Calculated properties

Formula; Symmetry; System; Method; Lowest formation energy of an A_B + B_A antisite defect pair [eV]
CaPd2Si2; I4/mmm; -; r2SCAN; 1.29
Mn3Fe2Si3; P63/mcm; -; r2SCAN; 0.32
Ag3VS4; P-43m; -; r²SCAN+rVV10; 1.88
Ge2Te2Se; Cmc21; -; r²SCAN+rVV10; 0.61
defect chalcopyrite ZnGa2Se4; -; -; r2SCAN; 0.33
Zr6CoAl2; P-62m; -; r2SCAN; 0.71
La2Al3; Cmce; -; r2SCAN; 2.65
Ca3InN3; P63/m; -; r2SCAN; 2.19
Tl2BeSiTe4; I-42m; -; r2SCAN; 0.40
Mn3Fe; Immm; elements: metals; r2SCAN; 0.29
CsLuCdTe3; Cmcm; -; r²SCAN+rVV10; 1.40
C38-type MnAlGe; -; -; r2SCAN; 0.58
YZrN2; R-3m; -; r2SCAN; 0.48
L12 FePt3; -; -; r2SCAN; 1.01
chalcopyrite MgSnAs2; I-42d; -; r²SCAN+rVV10; 0.79
Bi4Te3S3; R3m; -; r²SCAN+rVV10; 1.35